At the HSE level, Zn_Cu[0] in Mg2Cu3Zn (P63/mmc, hexagonal) (36-atom cell) shows a DOS near EF (about ±0.4 eV) of 0.279 states/eV per atom. According to HISS, Sc_Pd[0] in ScTiPd2 (P4/mmm, tetragonal) (32-atom cell) has a DOS near EF (about ±0.4 eV) of 0.650 states/eV per atom. According to LDA, Pb_Si in HfCu2Si2 (I4/mmm, tetragonal) (1 in 10) has a DOS near EF (about ±0.4 eV) of 0.301 states/eV per atom. At the r2SCAN+D3(BJ) level, Zr_Sc[0] (site 1 of 2) in Sc4ZrCu5 (P4/mmm, tetragonal) (40-atom cell) shows a DOS near EF (about ±0.4 eV) of 0.782 states/eV per atom. At the HSE level, B_i[0] in Hf2CoAl3 (P63/mmc, hexagonal) (36-atom cell) shows a DOS near EF (about ±0.4 eV) of 0.386 states/eV per atom, a degree of spin polarisation around EF of 9.64 %, a M_tot per cell of 10.22 μB and a max. atomic spin moment ms of 1.711 μB. At the LDA level, Ir_Ga[0] in Ir2Zn2Ga (P4/mbm, tetragonal) (30-atom cell) shows a DOS near EF (about ±0.4 eV) of 0.340 states/eV per atom. At the r2SCAN+D3(BJ) level, ordered NbSe0.75S1.25 (Cm, monoclinic) shows a DOS near EF (about ±0.4 eV) of 0.518 states/eV per atom and an energy of mixing ΔE_mix (reference states: NbSe2 and NbS2, both in space group P-3m1) of -0.002 meV atom⁻¹. At the r²SCAN level, a neutral P-on-Mn antisite in MnPdP (P31m) (27-atom cell) shows a DOS near EF (about ±0.4 eV) of 0.522 states/eV per atom, a degree of spin polarisation around EF of -14.41 %, a M_tot per cell of 21.77 μB and a max. atomic spin moment ms of 3.229 μB.